Simulation summary

Crystal; Space group; Method; Result
orthorhombic Ca₂Sn₄Sr; Immm, #71; DFT-PBEsol; "density of states N(E) averaged over approximately EF ± 0.2 eV 0.463 states/eV per atom; GH 16.86 GPa; isotropic Young's modulus in the Voigt–Reuss–Hill (VRH) scheme 44.05 GPa; ν_VRH 0.306; vL (polycrystal) 3.479 km s⁻¹; S-wave velocity of the polycrystalline material 1.838 km s⁻¹"
rhombohedral PtSnTe₆Ti; R3, #146; TASK; density of states N(E) averaged over approximately EF ± 0.2 eV 0.493 states/eV per atom